Simulation summary

AgNa₃O₂ in R3̄m, rhombohedral by MACE-MPA-0 (machine-learned potential) -> C11 48.68 GPa, C12 31.32 GPa, C13 24.97 GPa, C33 45.07 GPa, C44 0.27 GPa
BaZn₂CTe in P3m1, trigonal, fixed BaCd₂CTe cell by PET-MAD-S 1.6 (machine-learned potential) -> C11 -141.5 GPa, C12 191.6 GPa, C13 11.56 GPa, C33 67.43 GPa, C44 16.91 GPa
Mn₂FeSb in F4̄3m, cubic by PBEsol (remark: doubtful) -> C11 264.3 GPa, C12 156.0 GPa, C44 124.1 GPa, ν (Hill average) 0.299, longitudinal sound velocity vl (polycrystalline) 5.767 km s⁻¹, vt (polycrystal) 3.086 km s⁻¹
MnRu₃ in R3̄m, rhombohedral by PET-OMat-S (machine-learned potential) (remark: not the ground state) -> C11 311.9 GPa, C12 193.2 GPa, C13 112.2 GPa, C33 369.8 GPa, C44 1.63 GPa